When Ag diffusion by exchange with a vacancy in Ti2AlN (P6_3/mmc) (on the Al sublattice, in a pair with one Al vacancy) is calculated with PBEsol on r2SCAN geometries (remark: the same calculation in r2SCAN missed its lab check; diffusion in real samples may be far faster), the activation energy for diffusion including the vacancy formation energy relative to bulk aluminum is 3.98 eV.

We ran PBEsol on r2SCAN geometries on Ir migration by the vacancy mechanism in Al (Fm-3m) (on Al's site, paired with a vacancy of Al) (remark: the same calculation in r2SCAN missed its lab check on differences between solutes) and found that its Ea for diffusion, equilibrium cv is 2.25 eV and its activation energy of diffusion at a fixed vacancy concentration is 1.56 eV.

When Ge diffusion by exchange with a vacancy in IrSi (Pnma) (at a Si lattice site with a paired Si vacancy, cell axes ordered b < a < c, rich limits bounded by the pure elements or by spontaneously forming vacancies, no competing compounds included) is calculated with optB86b-vdW on r2SCAN geometries (remark: the same calculation in r2SCAN missed its lab check; diffusion in real samples may be far faster), the activation energy of diffusion with equilibrium vacancies, Ir-rich is 3.37 eV and the activation energy of diffusion with equilibrium vacancies, Si-rich is 4.67 eV.

When Be diffusion by exchange with a vacancy in IrO2 (P4_2/mnm) (Ir-substitutional, in a pair with V_Ir, rich limits at Δμi = 0 or zero vacancy formation energy, whichever is reached first, without other compounds) is calculated with DFT (r2SCAN) (remark: this method missed its lab check; a structure wasn't relaxed in its final electronic state; a lower path may be missing; diffusion in real samples may be far faster), the activation energy of diffusion with equilibrium vacancies, Ir-rich is 7.61 eV and the activation energy of diffusion with equilibrium vacancies, O-rich is 4.76 eV.

We ran DFT (r2SCAN) on Co diffusion by exchange with a vacancy in HfB2 (P6/mmm) (Hf-substitutional, in a pair with V_Hf, rich limits at Δμi = 0 or zero vacancy formation energy, whichever is reached first, without other compounds) (remark: this method missed its lab check; may not be converged with the cell's size; an upper bound; diffusion in real samples may be far faster) and found that its activation energy of diffusion with equilibrium vacancies, Hf-rich is 9.40 eV and its activation energy of diffusion with equilibrium vacancies, B-rich is 6.19 eV.

We ran RPBE on r2SCAN geometries on Y migration by the vacancy mechanism in Mo (Im-3m) (on Mo's site, paired with a vacancy of Mo) (remark: the same calculation in r2SCAN missed its lab check on differences between solutes) and found that its Ea for diffusion, equilibrium cv is 3.74 eV and its activation energy of diffusion at a fixed vacancy concentration is 0.95 eV.

When Au diffusion by exchange with a vacancy in V2N (P-31m) (at a V lattice site with a paired V vacancy, rich limits bounded by the pure elements or by spontaneously forming vacancies, no competing compounds included) is calculated with optB86b-vdW on r2SCAN geometries (remark: the same calculation in r2SCAN missed its lab check; diffusion in real samples may be far faster), the activation energy of diffusion with equilibrium vacancies, V-rich is 4.99 eV and the activation energy of diffusion with equilibrium vacancies, N-rich is 3.34 eV.

We ran PBEsol on r2SCAN geometries on Ga diffusion by exchange with a vacancy in Ni2Si (Pnma) (at a Ni lattice site with a paired Ni vacancy, cell axes ordered b < a < c, rich limits bounded by the pure elements or by spontaneously forming vacancies, no competing compounds included) (remark: the same calculation in r2SCAN missed its lab check; diffusion in real samples may be far faster) and found that its activation energy of diffusion with equilibrium vacancies, Ni-rich is 2.34 eV and its activation energy of diffusion with equilibrium vacancies, Si-rich is 1.40 eV.

We ran DFT (r2SCAN) on Sb diffusion by exchange with a vacancy in TaC (Fm-3m) (Ta-substitutional, in a pair with V_Ta, rich limits at Δμi = 0 or zero vacancy formation energy, whichever is reached first, without other compounds) (remark: this method missed its lab check; diffusion in real samples may be far faster) and found that its activation energy of diffusion with equilibrium vacancies, Ta-rich is 7.67 eV and its activation energy of diffusion with equilibrium vacancies, C-rich is 7.04 eV.

We ran optB86b-vdW on r2SCAN geometries on Sc diffusion by exchange with a vacancy in TiSi2 (Cmcm) (on the Ti site, paired with a V_Ti, axes a < c < b, rich limits from the pure elements or spontaneous vacancy formation, competing phases ignored) (remark: the same calculation in r2SCAN missed its lab check; an upper bound; diffusion in real samples may be far faster) and found that its activation energy of diffusion with equilibrium vacancies, Ti-rich is 7.72 eV and its activation energy of diffusion with equilibrium vacancies, Si-rich is 6.02 eV.

We ran PBEsol on r2SCAN geometries on Mo diffusion by exchange with a vacancy in NbAl3 (I4/mmm) (initial Mo substitution on the Al sublattice with an Al vacancy, most stable pair places Mo on a Nb site, chemical-potential bounds set by the pure elements or zero vacancy formation energy, no other compounds considered) (remark: the same calculation in r2SCAN missed its lab check; an upper bound; diffusion in real samples may be far faster) and found that its activation energy of diffusion with equilibrium vacancies, Nb-rich is 2.37 eV and its activation energy of diffusion with equilibrium vacancies, Al-rich is 2.93 eV.

When Pd migration by the vacancy mechanism in PtAl2 (Fm-3m) (on Al's site, paired with a vacancy of Al, rich limits set by the pure elements or spontaneous vacancies, ignoring other compounds) is calculated with optB86b-vdW on r2SCAN geometries (remark: the same calculation in r2SCAN missed its lab check; diffusion in real samples may be far faster), the activation energy of diffusion with equilibrium vacancies, Pt-rich is 1.86 eV and the activation energy of diffusion with equilibrium vacancies, Al-rich is 3.19 eV.